Calculated properties

[r2SCAN] tantalum molybdenum nitride (TaMoN2) [Pmm2]: volume = 10.5 Å3/atom
[SevenNet-l3i5 (machine-learned potential)] Zr2Ru3Ni [R-3m]: volume = 16.0 Å3/atom
[EAM (force field)] intermetallic Fe5PtPdNi3 [Amm2]: volume = 11.9 Å3/atom
[PBEsol] intermetallic Ir3CuAl4 [P2/m]: volume = 13.5 Å3/atom
[PBEsol] cerium ruthenium arsenide (CeRu2As2) [I4/mmm], -1% biaxial strain parallel to (001): volume = 17.4 Å3/atom
[PBEsol] K2TlPO4 [Imm2], +1.5% biaxial strain parallel to (001): volume = 17.5 Å3/atom
[PBEsol] lutetium scandate (LuScO3) [R3m]: volume = 13.0 Å3/atom
[rev-vdW-DF2] InPS [C2/m]: volume = 24.9 Å3/atom
[PBEsol] intermetallic IrFe8 [I4/mmm] (remark: doubtful): volume = 10.7 Å3/atom
[r2SCAN] H8N2ClF [F-43m]: volume = 7.7 Å3/atom
[PBEsol] Mg4La4BiP3O2 [Amm2]: volume = 20.2 Å3/atom
[r2SCAN+rVV10] ZrTeSe [P-3m1]: volume = 28.4 Å3/atom